Computed values

formula; space group; method; result
tantalum niobium arsenide TaNb3As4; C2, #5; DFT-PBEsol; "Hill shear modulus 99.01 GPa; E_Hill 251.1 GPa; max. Γ phonon freq. (computed cell) 298.8 cm-1; energy relative to the composition-weighted average of TaAs and NbAs in their I41md forms -1.445 meV/atom; Hill-averaged Poisson ratio 0.268; longitudinal wave speed cL in a polycrystal 5.826 km s⁻¹"
Hf8Ga2SiGe; P422; SevenNet-0 (machine-learned potential); "Hill shear modulus 34.64 GPa; E_Hill 95.06 GPa; max. Γ phonon freq. (computed cell) 298.9 cm-1; energy relative to the composition-weighted average of Hf4GaSi and Hf4GaGe in their I422 forms -2.102 meV/atom; Hill-averaged Poisson ratio 0.372; longitudinal wave speed cL in a polycrystal 3.789 km s⁻¹"
Li2Cs2SeTe; P4mm, #99; PET-OMAD-S (machine-learned potential); "Hill shear modulus 12.14 GPa; E_Hill 29.89 GPa; elastic stiffness c11 35.97 GPa; elastic stiffness c12 9.49 GPa; elastic stiffness c13 12.30 GPa; elastic stiffness c33 27.14 GPa"
Zn7MgSSe7; P3m1, #156; PET-OMAD-S (machine-learned potential); "Hill shear modulus 26.11 GPa; E_Hill 68.71 GPa; elastic stiffness c11 100.3 GPa; elastic stiffness c12 47.75 GPa; elastic stiffness c13 36.67 GPa; elastic stiffness c33 117.4 GPa"
intermetallic Pd9Ag2Au; P-3m1, #164; PET-OMat-S (machine-learned potential); "Hill shear modulus 44.54 GPa; E_Hill 121.7 GPa; max. Γ phonon freq. (computed cell) 200.8 cm-1; energy relative to the composition-weighted average of Pd3Ag and Pd3Au in their Pm-3m forms -1.721 meV/atom; Hill-averaged Poisson ratio 0.366; longitudinal wave speed cL in a polycrystal 4.204 km s⁻¹"
SnSiGe5C; Cm, #8; PET-OMAD-S (machine-learned potential); "Hill shear modulus 41.29 GPa; E_Hill 105.2 GPa; max. Γ phonon freq. (computed cell) 615.1 cm-1; energy relative to the composition-weighted average of SnSi6C and SnGe6C in their Cm forms 14.98 meV/atom; Hill-averaged Poisson ratio 0.274; hardness (Vickers, empirical estimate) 6.234 GPa"
Al5P2As2Sb; Imm2; DFT-PBEsol; "Hill shear modulus 38.59 GPa; E_Hill 98.43 GPa; Hill-averaged Poisson ratio 0.275; hardness (Vickers, empirical estimate) 5.827 GPa; longitudinal wave speed cL in a polycrystal 6.073 km s⁻¹"
Al2In4As3Sb3; P3m1, #156; PET-MAD-S 1.6 (machine-learned potential); "Hill shear modulus 25.10 GPa; E_Hill 64.87 GPa; elastic stiffness c11 85.92 GPa; elastic stiffness c12 33.81 GPa; elastic stiffness c13 31.10 GPa; elastic stiffness c33 105.2 GPa"